| Compound | System | Theory | Remark | Harmonic wavenumber [cm-1] | Anharmonic wavenumber (Morse estimate) [cm-1] | Harmonic wavenumber with D in place of H [cm-1] |
|---|---|---|---|---|---|---|
| (101) surface of α-cristobalite SiO2 with 4.9 Q³ silanols/nm² | band of the antisymmetric C-H stretch of CH2 bonded to C and O (the lower in wavenumber of 2 such; one mode per cell) at the reacting site after the step O-HfCl3* + glycol → O-HfCl2(OCH2CH2OH)* + HCl (earlier: HfCl4 binds at O-H and loses Cl as HCl), 1.6 nm² surface cell | r²SCAN+rVV10 | such values missed their lab check in r2SCAN+rVV10; the product may have lower forms | 3053 | 2922 | 2265 |